Formula & Space group & System & Theory & Remark & Computed smallest direct gap [eV] \\
\hline
BeCdSSe & P3m1 & (11$\bar{2}$0) surface, 9.5 Å thick & hybrid DFT (HSE06) & - & 2.690 \\
Pb$_{5}$S$_{2}$SeTe$_{2}$ & C2/m & (010) surface, 8.7 Å thick & DFT (r2SCAN) & - & 1.412 \\
SrAgBiSe$_{3}$ & P2$_{1}$/m & (010) surface, 8.4 Å thick & hybrid DFT (HSE06) & - & 2.072 \\
AuAlS$_{2}$ & P2/c & (110) surface, 9.4 Å thick & r2SCAN+D4 & - & 1.591 \\
Li$_{2}$BaSrSb$_{2}$ & P$\bar{3}$m1 & (11$\bar{2}$0) surface, 9.7 Å thick & hybrid DFT (HSE06) & - & 1.526 \\
InNbO4 & P2/c & (001) surface, 5.1 Å film & hybrid DFT (HSE06) & - & 4.464 \\
CdHg$_{2}$Se$_{2}$Te & Cmc2$_{1}$ & (100) surface, 6.6 Å thick & HISS & - & 2.503 \\
Ba$_{4}$SiCl$_{4}$ & C2/m & - & hybrid DFT (HSE06) & - & 0.932 \\
Cd4HgSe2Te3 & R3m & - & r2SCAN+D3(BJ) & - & 0.333 \\
MgScGa & - & (110) thin film, ca. 9 Å thick & hybrid DFT (HSE06) & - & 0.440 \\
Sc3Ga2N5 & - & (001) film, about 8 Å thick ({110} on the underlying cubic axes) & HISS+SOC & - & 1.380 \\
ordered MgS$_{0.5}$Te$_{0.5}$ & R3m & (11$\bar{2}$0) surface, 12.8 Å thick & PBEsol+SOC & - & 1.953 \\
TiNiGe half-Heusler & - & (110) surface, 9.9 Å thick & GW (G₀W₀@r2SCAN) & doubtful & 0.468 \\
laurionite-type SrHOI & - & - & HISS & - & 5.252 \\
Al5As3Sb2 & Cm & (010) surface, 4.2 Å film & HSEsol & - & 2.464 \\
TiMo4S8Se2 & Cm & sheet, 1 layer & HSE03 & doubtful: the gap is so narrow that the bands may be crossed or inverted & 0.191 \\